Calculated properties

With SOGGA, we obtain for N$_\text{O}$ (6-fold site) in tetragonal strontium titanate in I4/mcm (on 1 of 24 sublattice sites) a total spin magnetic moment of the cell of 1.001 μ_B and a maximum local spin moment of 0.372 μ_B.